Computed values

formula & space group & case & functional & remark & result & experiment \\
\hline
CuGaO2 & Cmmm & started as Cmmm (form 1) & PBE & - & total magnetic moment per atom 0.01 Bohr magnetons per atom & - \\
CdSnSeTe & P3m1 & - & PBE & - & density of electronic states g(E) within roughly 0.2 eV on either side of the Fermi level 0.060 states/eV per atom & - \\
TaSi$_{4}$Ge$_{5}$ & I$\bar{4}$m2, No. 119 & - & r2SCAN+rVV10 & doubtful: it includes the strain energy of another functional's geometry & ΔE$_{f}$ 0.30 eV/atom & - \\
ordered GaP$_{0.2}$As$_{0.8}$ & I$\bar{4}$m2, No. 119 & - & AM05 & - & computed E$_{gap}$ 0.86 eV & GaP0.2As0.8 (alloy, F-43m): band gap = 1.65 eV (300 K, direct, electroreflectance) \\
MoSeTe & P6$_{3}$mc, No. 186 & - & r2SCAN & - & hole effective mass (harmonic mean over directions) 1.013 m_e & - \\
TaCuTe3 & Amm2 & - & PET-OMAD-S (machine-learned potential) & - & lowest zone-center optical phonon frequency (negative if imaginary) 49.18 1/cm & - \\
Al$_{3}$PAsSb & P3m1, No. 156 & - & LDA & - & volume per atom 23.6 Å^3/atom & - \\
SnSrO$_{3}$ & P4/mbm, No. 127 & - & r2SCAN & doubtful: it includes the strain energy of another functional's geometry & energy difference ΔE with respect to the Pm$\bar{3}$m phase -19.99 meV atom⁻¹ & - \\
MnCd$_{3}$Se$_{4}$ & Pmm2, No. 25 & - & PBE & - & hole effective mass (harmonic mean over directions) 0.315 m_e; maximum site-projected spin moment 4.566 μB & - \\
MgGeN$_{2}$ & P3m1, No. 156 & - & PBE+D3(BJ) & - & lowest zone-center optical phonon frequency (negative if imaginary) 154.7 1/cm & - \\
NiAl2 & P-3m1 & - & SevenNet-0 (machine-learned potential) & - & volume per atom 13.8 Å^3/atom & - \\
ordered Al$_{1.5}$Ga$_{0.5}$O$_{3}$ & Cm, No. 8 & +3% biaxial strain in the (010) plane & PBE & - & a 12.46 Å; b 2.944 Å; unit cell dimension c 5.892 Å; ρ 3.903 g/cc; mean NN distance 1.832 Å; smallest first-neighbour distance of oxygen 1.777 Å & - \\
ordered CoGe$_{0.25}$Si$_{0.75}$ & R3, No. 146 & at 3 GPa & r2SCAN & - & volume per atom 10.7 Å^3/atom & - \\
Ti & P6/mmm, No. 191 & at 2 GPa & PBE & - & ΔV/V$_{0}$ -1.695 % & - \\
HgCaMg$_{2}$O$_{4}$ & R3m, No. 160 & at 15 GPa & HSE06 & - & computed E$_{g}$ (direct) 3.067 eV & - \\
Sn$_{2}$YKO$_{6}$ & Amm2, No. 38 & started as Cm & AM05 & doubtful: it includes the strain energy of another functional's geometry & ΔE$_{f}$ -2.03 eV/atom & - \\